We ran r²SCAN on intermetallic Nb$_3$Pd(221) (Pm$\bar{3}$n, cubic) and found that its surface energy γ is 2.5 J/m2.

We ran r²SCAN on Li2Lu3HfTa2O11N (P1) and found that its bulk modulus B is 150 GPa.

When Pd4Ag2Hg8Cd4S3 (P-4m2) is calculated with r2SCAN+rVV10, the magnetic moment is 0.0 μB per atom.

When ZrCrGe$_2$ (zirconium chromium germanide) (Pbam, orthorhombic) (NSP calculation) is calculated with r²SCAN, the formation enthalpy is -0.4 eV atom⁻¹.

When Zr$_2$SiN$_4$ (P$\bar{6}$m2, hexagonal) is calculated with r²SCAN, the mean atomic volume is 11 Å³/atom.

When Al(N$_3$)$_3$ (R$\bar{3}$m, rhombohedral) is calculated with r²SCAN, the formation enthalpy is 0.3 eV atom⁻¹.

We ran r2SCAN+U on Tb$_2$Ru$_2$O$_7$ (terbium ruthenium oxide) (Fd$\bar{3}$m, cubic) and found that its mean atomic volume is 12 Å³/atom.

When intermetallic MnFe$_2$Pd (P4/mmm, tetragonal) is calculated with r²SCAN, the mean atomic volume is 13 Å³/atom.